First-principles data

According to rev-vdW-DF2, Si2H6* → 2 SiH3* on acac-precovered Ru(0001) (2.5 acac/nm²) (1.59 nm² cell, acac: acetylacetonate) (remark: this method missed its lab check on clean surfaces' barriers; an adsorbate has partly split; an adsorbed state may be short-lived; it may split as it lands) has a forward activation barrier from the adsorbed reactant of 0.60 eV.

According to optB88-vdW//rev-vdW-DF2, the elementary step Ir(acac)(CO)2(ads) → Ir(CO)2(ads) + acac(ads) on CO-precovered Ir(211) (7.7 CO/nm²) (1.82 nm² cell, acac: acetylacetonate) (remark: the same calculation in rev-vdW-DF2 missed its lab check on clean surfaces' barriers; an adsorbed state may be short-lived; it may split as it lands) has a forward activation barrier from the adsorbed reactant of 0.19 eV.

According to r2SCAN+rVV10//rev-vdW-DF2, Si2Cl6* dissociation into SiCl2SiCl3* and Cl* on Si-terminated Mo3Si(110) with 5.2 preadsorbed I atoms per nm² (1.35 nm² cell) (remark: the same calculation in rev-vdW-DF2 missed its lab check on clean surfaces' barriers; a lower path may have been missed; only an estimate, as no saddle converged) has a forward activation barrier from the adsorbed reactant of 1.18 eV and an ETS relative to the gas-phase reactant of 0.52 eV.

At the optB88-vdW//rev-vdW-DF2 level, the reaction Rh(hfac)(CO)2* → Rh(hfac)(CO)* + CO* on Rh(111) precovered with 7.6 O per nm² (1.57 nm² cell, hfac: hexafluoroacetylacetonate) (remark: the same calculation in rev-vdW-DF2 missed its lab check on clean surfaces' barriers; the layer rearranges into a higher form than its reference, and a lower one may exist; the layer has a lower arrangement that the search missed; the search may have missed a lower arrangement of the layer) shows a forward activation barrier from the adsorbed reactant of 0.56 eV.

At the RPBE//rev-vdW-DF2 level, the reaction SiH3N(CH3)2* → SiH2N(CH3)2* + H* on Co/Si-terminated CoSi(100) precovered with 2.6 acac per nm² (1.56 nm² cell, acac: acetylacetonate) (remark: it may split as it lands; the reactant is unbound in this method, so this means little) shows a forward activation barrier from the adsorbed reactant of 0.92 eV.

According to rev-vdW-DF2, Hf(NH3)Br3(ads) → HfBr3(ads) + NH3(ads) on mixed-terminated (Hf/N) HfN(100) (remark: this method missed its lab check) has a forward activation barrier from the adsorbed reactant of 0.75 eV.

According to r2SCAN+rVV10//rev-vdW-DF2, the reaction Al(CH3)Cl2* → Al(CH3)Cl* + Cl* on Al-terminated NiAl(100) (remark: the same calculation in rev-vdW-DF2 missed its lab check) has a forward activation barrier from the adsorbed reactant of 0.31 eV and an ETS relative to the gas-phase reactant of -2.44 eV.

At the optB88-vdW//rev-vdW-DF2 level, the reaction Ni(dmap)2* → Ni(CH3N(CH3)CHCH(CH3)O)(dmap)* + H* on Ni/Si-terminated NiSi(111) precovered with 2.6 H per nm² (1.54 nm² cell, dmap: 1-dimethylamino-2-propoxide) (remark: the same calculation in rev-vdW-DF2 missed its lab check on clean surfaces' barriers; further bonds break past the saddle) shows a forward activation barrier from the adsorbed reactant of 2.16 eV and an ETS relative to the gas-phase reactant of -1.98 eV.